{"compound": "Zr4C3N", "space_group": "R-3m", "system": "neutral N on the C site (N(C)) (site 1 of 2), relative to the pure elements, supercell of 32 atoms", "method": "PBE", "defect formation enthalpy ΔHf [eV]": -1.74}
{"compound": "Pt3S2Se4", "space_group": "P3m1", "system": "neutral vacancy on the S sublattice (V(S)) (site 1 of 2), relative to the pure elements, supercell of 36 atoms", "method": "r2SCAN+D3(BJ)", "defect formation enthalpy ΔHf [eV]": 2.08}